Simulation summary

Within r2SCAN, a regular O atom (as a self-trapping site) near the interface of amorphous HfO2 on amorphous InGaZn4O7 (z = 3.7 Å into a-HfO2 (z = 0 at interface 1), bonding neighbors: 2 Hf) (remark: one site in one model; shallow levels aren't counted) is found to have a thermodynamically stable charge state with E_F at the valence band maximum of amorphous InGaZn4O7 of 1 e and a thermodynamically stable charge state for E_F at the a-InGaZn4O7 CBM of 0.00 e.